[r²SCAN] Ti2WAl [#123]: cell volume per atom = 16.1 Å^3/atom
[GGA-PBEsol] ScCoGa [#63]: cell volume per atom = 14.5 Å^3/atom
[r2SCAN+rVV10] Ba2ZnO2Te [#123]: cell volume per atom = 21.8 Å^3/atom
[r²SCAN] Sr7NiSn [#139]: cell volume per atom = 44.9 Å^3/atom